Calculated properties

According to scalar-relativistic r²SCAN, the K–Ge pair (neutral atoms, isolated) (lowest state identified, spin-unrestricted SCF) has an expectation value of S² (0.2 Å apart) of 3.76, an expectation value of S² (0.25 Å apart) of 3.75, an expectation value of S² (0.3 Å apart) of 3.75, an expectation value of S² (0.35 Å apart) of 0.75, an expectation value of S² (0.4 Å apart) of 0.75 and an expectation value of S² (0.45 Å apart) of 3.76. According to scalar-relativistic r²SCAN, the Sr–I pair (neutral atoms, isolated) (lowest state identified, spin-unrestricted SCF) has an expectation value of S² (0.35 Å apart) of 3.76, an expectation value of S² (0.4 Å apart) of 0.75, an expectation value of S² (0.45 Å apart) of 0.75, an expectation value of S² (0.5 Å apart) of 8.76, an expectation value of S² (0.6 Å apart) of 0.76 and an expectation value of S² (0.7 Å apart) of 0.75. At the scalar-relativistic r²SCAN level, the Ne–W pair (neutral atoms, isolated) (lowest state identified, spin-unrestricted SCF) shows an expectation value of S² (0.25 Å apart) of 2.04, an expectation value of S² (0.3 Å apart) of 2.02, an expectation value of S² (0.35 Å apart) of 2.00, an expectation value of S² (0.4 Å apart) of 2.00, an expectation value of S² (0.45 Å apart) of 2.00 and an expectation value of S² (0.5 Å apart) of 2.01. According to scalar-relativistic r²SCAN, the La–Bi pair (neutral atoms, isolated) (lowest state identified, spin-unrestricted SCF) has an expectation value of S² (0.9 Å apart) of 12.01, an expectation value of S² (1 Å apart) of 2.07, an expectation value of S² (1.1 Å apart) of 2.01, an expectation value of S² (1.2 Å apart) of 2.01, an expectation value of S² (1.3 Å apart) of 2.01 and an expectation value of S² (1.4 Å apart) of 2.01. At the scalar-relativistic r²SCAN level, an isolated pair of neutral Mo and Pb atoms (lowest electronic state found, spin-unrestricted) shows an expectation value of S² (0.4 Å apart) of 2.01, an expectation value of S² (0.45 Å apart) of 6.00, an expectation value of S² (0.5 Å apart) of 2.47, an expectation value of S² (0.6 Å apart) of 0.00, an expectation value of S² (0.7 Å apart) of 0.00 and an expectation value of S² (0.8 Å apart) of 0.00. According to scalar-relativistic r²SCAN, an isolated pair of neutral Rh and La atoms (lowest electronic state found, spin-unrestricted) has an expectation value of S² (0.8 Å apart) of 2.06, an expectation value of S² (0.9 Å apart) of 0.00, an expectation value of S² (1 Å apart) of 0.00, an expectation value of S² (1.1 Å apart) of 0.00, an expectation value of S² (1.2 Å apart) of 0.00 and an expectation value of S² (1.3 Å apart) of 0.00. According to scalar-relativistic r²SCAN, a single gas-phase pair of neutral Ge atoms (lowest state identified, spin-unrestricted SCF) has an expectation value of S² (0.6 Å apart) of 0.00, an expectation value of S² (0.7 Å apart) of 2.00, an expectation value of S² (0.8 Å apart) of 0.00, an expectation value of S² (0.9 Å apart) of 0.00, an expectation value of S² (1 Å apart) of 0.00 and an expectation value of S² (1.1 Å apart) of 0.00. According to scalar-relativistic r²SCAN, an isolated pair of neutral Be and Ge atoms (lowest electronic state found, spin-unrestricted) has an expectation value of S² (0.1 Å apart) of 0.00, an expectation value of S² (0.125 Å apart) of 0.00, an expectation value of S² (0.15 Å apart) of 0.00, an expectation value of S² (0.2 Å apart) of 0.00, an expectation value of S² (0.25 Å apart) of 0.00 and an expectation value of S² (0.3 Å apart) of 0.00. According to scalar-relativistic r²SCAN, an isolated pair of neutral Ga atoms (lowest electronic state found, spin-unrestricted) has an expectation value of S² (0.25 Å apart) of 0.00, an expectation value of S² (0.3 Å apart) of 0.00, an expectation value of S² (0.35 Å apart) of 2.00, an expectation value of S² (0.4 Å apart) of 2.00, an expectation value of S² (0.45 Å apart) of 2.00 and an expectation value of S² (0.5 Å apart) of 0.00. According to scalar-relativistic r²SCAN, the Li–Ba pair (neutral atoms, isolated) (lowest state identified, spin-unrestricted SCF) has an expectation value of S² (0.35 Å apart) of 3.75, an expectation value of S² (0.4 Å apart) of 3.75, an expectation value of S² (0.45 Å apart) of 0.84, an expectation value of S² (0.5 Å apart) of 3.75, an expectation value of S² (0.6 Å apart) of 3.76 and an expectation value of S² (0.7 Å apart) of 3.76. According to scalar-relativistic r²SCAN, the Cl–Te pair (neutral atoms, isolated) (lowest state identified, spin-unrestricted SCF) has an expectation value of S² (0.6 Å apart) of 3.76, an expectation value of S² (0.7 Å apart) of 3.76, an expectation value of S² (0.8 Å apart) of 3.76, an expectation value of S² (0.9 Å apart) of 0.76, an expectation value of S² (1 Å apart) of 0.76 and an expectation value of S² (1.1 Å apart) of 0.76. At the scalar-relativistic r²SCAN level, the Nb–Ta pair (neutral atoms, isolated) (lowest state identified, spin-unrestricted SCF) shows an expectation value of S² (0.35 Å apart) of 2.01, an expectation value of S² (0.4 Å apart) of 2.02, an expectation value of S² (0.45 Å apart) of 0.00, an expectation value of S² (0.5 Å apart) of 0.00, an expectation value of S² (0.6 Å apart) of 0.00 and an expectation value of S² (0.7 Å apart) of 0.00. According to scalar-relativistic r²SCAN, the V–Ag pair (neutral atoms, isolated) (lowest state identified, spin-unrestricted SCF) has an expectation value of S² (0.25 Å apart) of 2.00, an expectation value of S² (0.3 Å apart) of 0.00, an expectation value of S² (0.35 Å apart) of 0.00, an expectation value of S² (0.4 Å apart) of 2.00, an expectation value of S² (0.45 Å apart) of 2.02 and an expectation value of S² (0.5 Å apart) of 2.02. According to scalar-relativistic r²SCAN, the W–Re pair (neutral atoms, isolated) (lowest state identified, spin-unrestricted SCF) has an expectation value of S² (0.45 Å apart) of 0.75, an expectation value of S² (0.5 Å apart) of 0.75, an expectation value of S² (0.6 Å apart) of 1.76, an expectation value of S² (0.7 Å apart) of 3.75, an expectation value of S² (0.8 Å apart) of 3.76 and an expectation value of S² (0.9 Å apart) of 1.39. At the scalar-relativistic r²SCAN level, the Ta–Pt pair (neutral atoms, isolated) (lowest state identified, spin-unrestricted SCF) shows an expectation value of S² (1.6 Å apart) of 1.39, an expectation value of S² (1.8 Å apart) of 1.39 and an expectation value of S² (2 Å apart) of 1.42. At the scalar-relativistic r²SCAN level, the Sr–Zr pair (neutral atoms, isolated) (lowest state identified, spin-unrestricted SCF) shows an expectation value of S² (2.2 Å apart) of 6.09, an expectation value of S² (2.4 Å apart) of 6.28 and an expectation value of S² (2.6 Å apart) of 6.43.